Relaxed structures from a DFT study of 4H-SiC (P63mc) with Tl on 2.78% of the Si sites (1.3×10²¹ cm⁻³); periodic array of neutral dopants, site beside 4 C (hexagonal), at the undoped r2SCAN lattice

They can include metastable forms, forms that only their symmetry keeps from distorting, and reference structures, such as a clean host or a free molecule. Many lattices were held, and may come from another functional.

A doped cell (36 C, 35 Si and 1 Tl atoms, net moment 0.8 μB), relaxed in r2SCAN on the undoped crystal's lattice:
72
Lattice="9.2335 0 0 -4.6167 7.9964 0 0 0 10.0772" pbc="T T T"
Si -1.55 2.688 0.002
Si 1.55 2.688 0.002
Si 4.617 2.665 0.003
Si -3.064 5.311 0.002
Si 3.064 5.311 0.002
Si -1.514 7.995 0.002
Si 1.514 7.995 0.002
Tl 0 0 0.058
C -1.534 2.661 1.891
C 1.534 2.661 1.891
C 4.617 2.665 1.888
C -3.079 5.337 1.891
C 0 5.331 1.877
C 3.079 5.337 1.891
C -1.545 7.995 1.891
C 1.545 7.995 1.891
C 0 0 2.192
Si 3.077 1.777 2.52
Si 6.156 1.777 2.52
Si -1.538 4.443 2.513
Si 1.538 4.443 2.513
Si 4.617 4.443 2.52
Si 0 7.107 2.513
Si 0 1.793 2.584
Si -3.064 7.1 2.584
Si 3.064 7.1 2.584
C 3.077 1.776 4.414
C 6.157 1.776 4.414
C -1.536 4.444 4.4
C 1.536 4.444 4.4
C 4.617 4.444 4.414
C 0 7.104 4.4
C 0 1.802 4.46
C -3.056 7.095 4.46
C 3.056 7.095 4.46
Si 0 0 5.043
Si -1.541 2.679 5.039
Si 1.541 2.679 5.039
Si 4.617 2.665 5.037
Si -3.067 5.322 5.039
Si 0 5.331 5.028
Si 3.067 5.322 5.039
Si -1.526 7.992 5.039
Si 1.526 7.992 5.039
C 0 0 6.947
C -1.544 2.682 6.909
C 1.544 2.682 6.909
C 4.617 2.665 6.931
C -3.065 5.318 6.909
C 0 5.331 6.918
C 3.065 5.318 6.909
C -1.522 7.992 6.909
C 1.522 7.992 6.909
Si 1.573 0.908 7.52
Si 7.661 0.908 7.52
Si 0 3.553 7.546
Si -1.54 6.22 7.546
Si 1.54 6.22 7.546
Si 4.617 6.18 7.52
Si 4.617 0.888 7.559
Si 3.077 3.554 7.559
Si 6.156 3.554 7.559
C 1.754 1.013 9.35
C 7.48 1.013 9.35
C 0 3.552 9.444
C 4.617 5.971 9.35
C -1.541 6.22 9.444
C 1.541 6.22 9.444
C 4.617 0.889 9.453
C 3.078 3.554 9.453
C 6.155 3.554 9.453
Si 0 5.331 10.069

A doped cell (36 C, 35 Si and 1 Tl atoms, net moment 0.8 μB), relaxed in r2SCAN on the undoped crystal's lattice:
72
Lattice="9.2335 0 0 -4.6167 7.9964 0 0 0 10.0772" pbc="T T T"
Si -1.538 2.665 0.005
Si -3.077 5.331 0.004
Si 0.001 5.331 0.005
C 0.219 0.126 1.786
C 5.938 0.126 1.786
C 3.079 5.079 1.786
C 3.079 0.003 1.886
C -1.538 2.665 1.894
C 1.543 2.663 1.886
C 4.614 2.663 1.886
C -3.078 5.331 1.894
C 0.002 5.331 1.894
Si 0.017 1.797 2.524
Si 3.079 1.776 2.522
Si 6.14 1.797 2.524
Si -1.538 4.442 2.527
Si 1.53 4.418 2.524
Si 4.627 4.418 2.524
Si -3.052 7.111 2.524
Si -0.025 7.112 2.524
Tl 3.078 7.109 2.549
C 0 1.77 4.417
C 3.079 1.776 4.413
C 6.157 1.77 4.417
C -1.538 4.442 4.42
C 1.545 4.446 4.418
C 4.612 4.445 4.417
C -3.082 7.11 4.417
C 0.007 7.11 4.418
C 3.079 7.107 4.694
Si 1.539 2.665 5.036
Si 4.618 2.665 5.036
Si 7.696 2.662 5.041
Si 0.004 5.332 5.041
Si 6.154 5.332 5.041
Si -1.538 7.995 5.036
Si 0.011 0.005 5.101
Si 6.146 0.005 5.101
Si 3.079 5.319 5.101
C -1.538 2.665 6.93
C 1.538 2.666 6.916
C 4.619 2.666 6.916
C -3.078 5.331 6.929
C 0.001 5.331 6.93
C -1.538 7.994 6.916
C 0.021 0.011 6.973
C 6.136 0.011 6.974
C 3.079 5.307 6.973
Si 1.557 0.898 7.557
Si 4.6 0.898 7.557
Si 7.695 0.892 7.572
Si 3.079 3.534 7.557
Si 0.002 3.553 7.557
Si 6.155 3.553 7.558
Si -1.538 6.22 7.557
Si 1.536 6.217 7.572
Si 4.621 6.217 7.572
C 1.564 0.903 9.425
C 4.593 0.902 9.425
C 3.079 3.525 9.426
C 7.695 0.891 9.462
C 0.002 3.553 9.455
C 6.155 3.553 9.455
C -1.538 6.22 9.455
C 1.537 6.217 9.462
C 4.62 6.218 9.462
Si 0.03 0.016 10.04
Si 6.127 0.017 10.039
Si 3.078 5.297 10.04
Si 3.079 0.005 10.073
Si 1.544 2.663 10.073
Si 4.613 2.663 10.073
